Within r²SCAN+rVV10, C2H2AgN3 (P-1) is found to have an electrons per atom (filled shells, Ag 4d) of 9.8, a band centre from the valence band top (filled shells, Ag 4d) of -1.87 eV, an electrons per atom (filled shells, C 2p) of 2.5, a band centre from the valence band top (filled shells, C 2p) of -5.80 eV, an electrons per atom (filled shells, N 2p) of 3.6 and a band centre from the valence band top (filled shells, N 2p) of -4.64 eV.